Calculated properties

Si(100)-(2×1):H with one H on each dimer atom, etch step (*Si)2(*SiH)SiH + CF2(g) → (*Si)2SiH-CF2-*SiH (CF2 inserting into the Si-Si dimer bond), A = 1.18 nm² per surface cell by transition-state theory on RPBE//r2SCAN+rVV10 (remark: r2SCAN+rVV10 missed its lab check on barriers) → log10 r (r in s⁻¹ per free site) from the gas phase at 1 Torr, 25 °C -11.9, log10 r (r in s⁻¹ per free site) from the gas phase at 1 Torr, 250 °C -6.2, log10 r (r in s⁻¹ per free site) from the gas phase at 1 Torr, 600 °C -3.0
TMS-capped α-cristobalite SiO2(101) (2.4 OTMS/nm², 2.4 OH/nm²), etch step (*O)Si(CH3)3 + SF4(g) → (*O)SiF(CH3)2 + CH3(SF3)(g) (SF4 replacing CH3), A = 1.63 nm² per surface cell by transition-state theory on RPBE//r2SCAN+rVV10 (remark: r2SCAN+rVV10 missed its lab check on barriers; a lower path may exist) → log10 r (r in s⁻¹ per free site) from the gas phase at 1 Torr, 25 °C -44.6, log10 r (r in s⁻¹ per free site) from the gas phase at 1 Torr, 250 °C -25.2, log10 r (r in s⁻¹ per free site) from the gas phase at 1 Torr, 600 °C -14.7
Cl-covered Si0.5Ge0.5(001) 2×1 surface, epitaxially strained by −2.0% to match Si, reaction SiH4(g) + Cl* → H* + SiH3Cl(g) (exchange with a surface group; the two bonds swap partners) at a surface Si atom, lateral cell area of 2.36 nm² by transition-state theory on rev-vdW-DF2//r2SCAN+rVV10 (remark: not checked against measurements; one random arrangement of the alloy) → log10 r (r in s⁻¹ per free site), from the gas phase at 1 Torr and 400 °C -7.3, log10 r (r in s⁻¹ per free site), from the gas phase at 1 Torr and 600 °C -4.8, log10 r (r in s⁻¹ per free site), from the gas phase at 1 Torr and 800 °C -3.3, log10 r (r in s⁻¹ per free site), from the gas phase at 1 Torr and 1000 °C -2.2